Calculated properties

crystal & symmetry & system & method & remark & result \\
\hline
BaAg$_2$Si & R3m & - & GGA-PBEsol & - & theoretical energy band gap 0.0 eV \\
Ca2RuAsO6 & C2/m & - & MACE-MPA-0 (machine-learned potential) & - & minimum optical phonon frequency ω$_{min}$ at the Γ point (imaginary modes negative) 101.0 cm⁻¹ \\
ordered Sc$_{0.6}$Ga$_{0.4}$N & I$\bar{4}$m2 & - & r²SCAN+rVV10 & - & theoretical energy band gap 2.4 eV \\
Sc$_2$PtGa & P4/mmm & on the lattice of Sc2CoGa & GGA-PBEsol & doubtful: differences from other cells or methods may come from unequal k-meshes, smearings or other settings & G$_{Hill}$ 43.15 GPa; Young's modulus (Voigt–Reuss–Hill average) 117.9 GPa; elastic modulus C$_{11}$ 200.1 GPa; elastic modulus C$_{12}$ 133.0 GPa; elastic modulus C$_{13}$ 141.3 GPa; elastic modulus C$_{33}$ 142.2 GPa \\
Y5NiSe4 & I4/m & - & MACE-MPA-0 (machine-learned potential) & - & cell volume per atom 24 Å³/atom \\
In$_3$Ga$_4$P$_6$As & Cm & -2.25% biaxial strain in the (100) plane & GGA-PBEsol & - & average electron effective mass 0.08 mₑ \\
Ne & Fm$\bar{3}$m & at 4.5 GPa & optB86b-vdW & - & cell volume per atom 13 Å³/atom \\
Mg$_3$Sc$_2$Co$_2$ & C2/m & on the lattice of Mg3Y2Co2 & GGA-PBEsol & - & average nearest-neighbor distance ⟨d$_{NN}$⟩ 2.558 Å; avg. NN distance at the Sc site (15 neighbors) 3.200 Å \\
ordered Ta$_{0.25}$Nb$_{0.75}$Ni$_2$ & P3m1 & - & r²SCAN & - & mean density of states in a window of roughly ±0.4 eV centred on E$_F$ 1.276 states/eV per atom \\
ZrPtNi$_3$Pd & Cm & Cm order with 42% unlike pairs & BEEF-vdW & doubtful: it includes the strain energy of another functional's geometry & total energy with respect to the R3m-ordered phase -5.782 meV per atom \\
Ge2SSeTe2 & No. 3 & fixed Sn2SSeTe2 cell & GGA-PBEsol & - & onset energy of strong light absorption (abs. coeff. 10/μm) 0.875 eV; reflectivity R(λ = 589 nm) 44.85 %; index of refraction at 589 nm 2.496; Im(ñ) at 589 nm 2.425; index of refraction at 193 nm 1.419; Im(ñ) at 193 nm 1.732 \\
CsAlSe$_3$ & Cc & - & r²SCAN & - & cell volume per atom 34 Å³/atom \\
BaAu$_2$Ge & P6$_3$/mmc & - & LDA & - & cell volume per atom 25 Å³/atom \\
Cd4MnPd5 & P4/mmm & spins ferromagnetic & LDA & - & mean density of states in a window of roughly ±0.4 eV centred on E$_F$ 0.341 states/eV per atom; spin polarization around the Fermi energy -8.77 %; largest local spin magnetic moment μ$_{spin}$ 3.579 μ_B \\
Ir$_8$Ni & I4/mmm & +0.75% uniaxial strain along [100] & r²SCAN & - & theoretical energy band gap 0.0 eV \\
TiRu3Al5 & Imm2 & - & SevenNet-l3i5 (machine-learned potential) & - & bulk modulus 135 GPa \\
C$_3$H$_{12}$GaN & R3m & - & rVV10 & - & D$_{calc}$ 1.404 g cm⁻³; average nearest-neighbor distance ⟨d$_{NN}$⟩ 1.234 Å \\
Na2PdCl6 & R-3 & - & vdW-DF-cx & - & G$_{Hill}$ 8.35 GPa; Young's modulus (Voigt–Reuss–Hill average) 21.94 GPa; elastic modulus C$_{11}$ 35.77 GPa; elastic modulus C$_{12}$ 15.03 GPa; elastic modulus C$_{13}$ 14.44 GPa \\
ordered ZrS$_{1.5}$Se$_{0.5}$ & C2/m & - & HSE06+D3(BJ) & - & theoretical E$_g$^dir 1.394 eV \\
Y$_3$CuAg$_2$Al$_3$ & P$\bar{6}$2m & - & r²SCAN & - & cell volume per atom 21 Å³/atom \\
GaS & R-3m & -1.2% uniaxial strain along [11-20] & r²SCAN & - & hole conductivity effective mass (directional harmonic mean) 0.510 mₑ \\
La2BiTe & Cmme & - & PET-OMat-S (machine-learned potential) & - & formation enthalpy -1.3 eV atom⁻¹ \\
FeCo2Ni & I-4m2 & - & HSE & doubtful: it includes the strain energy of another functional's geometry & formation enthalpy -0.1 eV atom⁻¹ \\
Tl$_2$MgBr$_2$Cl$_2$ & I4/mmm & - & HSE & - & D$_{calc}$ 5.226 g cm⁻³; average nearest-neighbor distance ⟨d$_{NN}$⟩ 2.808 Å; cell parameter a 4.982 Å; cell length c 16.99 Å; avg. NN distance at the Tl site (9 neighbors) 3.487 Å \\